Computed values

## cubic Pb3Cs4Ge (space group P-43n, cubic), temperature: 300
Boltzmann equation in r2SCAN+rVV10 results
direction-averaged lattice thermal conductivity κL at room temperature from dispersion-corrected r2SCAN: 0.23 W/mK
r2SCAN BTE phonon thermal conductivity κph in the direction of poorest heat conduction at room temperature: 0.23 W/mK
lattice thermal conductivity anisotropy ratio κ_max/κ_min at room temperature (BTE, r2SCAN): 1.00
average phonon broadening relative to mode frequency at room temperature from the BTE with the r2SCAN functional: 6.24 %
relative coherence contribution to the lattice thermal conductivity at room temperature (BTE, r2SCAN): 39.03 %

## tetragonal CoZnS2 (space group I-42d, tetragonal), temperature: 300
Boltzmann equation in r2SCAN+rVV10 results
remark: without scattering by spins
direction-averaged lattice thermal conductivity κL at room temperature from dispersion-corrected r2SCAN: 36.4 W/mK
r2SCAN BTE phonon thermal conductivity κph in the direction of poorest heat conduction at room temperature: 36.27 W/mK
lattice thermal conductivity anisotropy ratio κ_max/κ_min at room temperature (BTE, r2SCAN): 1.01

## WSeS (space group P-6m2), temperature: 300
Boltzmann equation in r2SCAN+rVV10 results
direction-averaged lattice thermal conductivity κL at room temperature from dispersion-corrected r2SCAN: 72.6 W/mK
r2SCAN BTE phonon thermal conductivity κph in the direction of poorest heat conduction at room temperature: 1.56 W/mK
lattice thermal conductivity anisotropy ratio κ_max/κ_min at room temperature (BTE, r2SCAN): 69.41
average phonon broadening relative to mode frequency at room temperature from the BTE with the r2SCAN functional: 0.18 %
relative coherence contribution to the lattice thermal conductivity at room temperature (BTE, r2SCAN): 0.02 %

## tetragonal ordered InAs0.5P0.5 (space group I-42d, tetragonal), temperature: 300
Boltzmann equation in r2SCAN+rVV10 results
direction-averaged lattice thermal conductivity κL at room temperature from dispersion-corrected r2SCAN: 35.1 W/mK
r2SCAN BTE phonon thermal conductivity κph in the direction of poorest heat conduction at room temperature: 34.38 W/mK
lattice thermal conductivity anisotropy ratio κ_max/κ_min at room temperature (BTE, r2SCAN): 1.03
average phonon broadening relative to mode frequency at room temperature from the BTE with the r2SCAN functional: 0.80 %
relative coherence contribution to the lattice thermal conductivity at room temperature (BTE, r2SCAN): 1.00 %